{"compound": "wurtz-kesterite Ag2ZnSiS4", "method": "PBEsol+D3(BJ)", "energy of formation [eV/atom]": -0.6}
{"compound": "RbSnInBr4Cl2", "space_group": "No. 5", "method": "r²SCAN+D3(BJ)", "remark": "without LO-TO splitting", "top optical phonon [cm-1]": 238}